{"formula": "Ca₂PdAl₃", "sg": "R-3m, no. 166", "case": "Ge atom occupying an Al lattice site, 1 out of 12", "xc": "hybrid DFT (HSE06)", "electronic density of states near the Fermi level (within about 0.4 eV) [states/eV per atom]": 0.383}
{"formula": "Ca3Pd2", "sg": "R-3", "xc": "HISS", "electronic density of states near the Fermi level (within about 0.4 eV) [states/eV per atom]": 0.351}
{"formula": "Au₅Cu₃Sn₈", "sg": "P-3m1, no. 164", "case": "neutral B interstitial defect, 48-atom host supercell", "xc": "hybrid DFT (HSE06)", "electronic density of states near the Fermi level (within about 0.4 eV) [states/eV per atom]": 0.313}
{"formula": "LiSr₂Fe₂N₃", "sg": "C2/c, no. 15", "case": "neutral vacancy on the Sr sublattice, 32-atom host supercell", "xc": "MS-PBEl", "electronic density of states near the Fermi level (within about 0.4 eV) [states/eV per atom]": 0.151, "spin polarisation near the Fermi level [%]": 0.70, "total spin moment per cell [Bohr magnetons]": 0.337, "maximum local spin moment [Bohr magnetons]": 2.158}
{"formula": "PdAgF₄", "sg": "P2₁/c, no. 14", "xc": "hybrid DFT (HSE06)", "electronic density of states near the Fermi level (within about 0.4 eV) [states/eV per atom]": 0.167}
{"formula": "La₅Ir₂Sn", "sg": "Fmmm, no. 69", "case": "Pb atom occupying a Sn lattice site, 1 out of 4", "xc": "hybrid DFT (HSE06)", "electronic density of states near the Fermi level (within about 0.4 eV) [states/eV per atom]": 0.787}
{"formula": "YbCo2", "sg": "Fd-3m", "xc": "HISS", "electronic density of states near the Fermi level (within about 0.4 eV) [states/eV per atom]": 0.358, "spin polarisation near the Fermi level [%]": -46.41, "maximum local spin moment [Bohr magnetons]": 1.806}
{"formula": "Zr3Mo3N4", "sg": "R32", "case": "Ta substituting for Zr, 1 in 12", "xc": "DFT (PBEsol)", "electronic density of states near the Fermi level (within about 0.4 eV) [states/eV per atom]": 0.522}
{"formula": "TiFeSi", "sg": "Pnma, no. 62", "xc": "DFT (PBEsol)", "electronic density of states near the Fermi level (within about 0.4 eV) [states/eV per atom]": 0.562}
{"formula": "TaNbVWTe₈", "sg": "Cm, no. 8", "xc": "r2SCAN+rVV10", "electronic density of states near the Fermi level (within about 0.4 eV) [states/eV per atom]": 0.399, "spin polarisation near the Fermi level [%]": -6.60, "maximum local spin moment [Bohr magnetons]": 1.607, "E_mix (ref. TaNb₂WTe₈ and TaV₂WTe₈, both Imm2) [meV/atom]": -3.216}
{"formula": "Rh", "sg": "Fm-3m", "xc": "LDA+U", "electronic density of states near the Fermi level (within about 0.4 eV) [states/eV per atom]": 1.369}
{"formula": "Nb14WRh", "sg": "Cmmm", "case": "neutral Nb vacancy (site 2 of 6), 32-atom cell", "xc": "BEEF-vdW", "electronic density of states near the Fermi level (within about 0.4 eV) [states/eV per atom]": 1.089}